Simulation summary

Compound; Symmetry; Method; Remark; Heat of formation [eV atom⁻¹]; observed
orthorhombic ditantalum pentoxide (Ta2O5); Pbam; PBEsol; doubtful: it includes the strain energy of another functional's geometry; -2.8; Ta2O5 (phase not stated): formation enthalpy = -2090 kJ/mol, or -3.09 eV/atom (298 K)
rhombohedral GeGa2Te4; R-3m; rev-vdW-DF2; -; -0.2; -
VMoSe3Te; P3m1; LDA; doubtful: it includes the strain energy of another functional's geometry; -0.6; -
FeSe; P63mc; PET-OMat-S (machine-learned potential); doubtful: it includes the strain energy of another functional's geometry; 0.1; FeSe (P4/nmm): formation enthalpy = -75.3 kJ/mol (298 K)